First-principles data

[LDA] TaSiC2 in Pm, no. 6, (001) biaxial strain, ε = -1%: density of states within about 0.4 eV of the Fermi energy = 0.279 states/eV per atom, E_strain = 3.524 meV/atom, ⟨σ∥⟩ (tension positive) = -4.271 GPa
[B3LYP] InSc5N6 in P-6m2, no. 187: theoretical direct band gap = 2.809 eV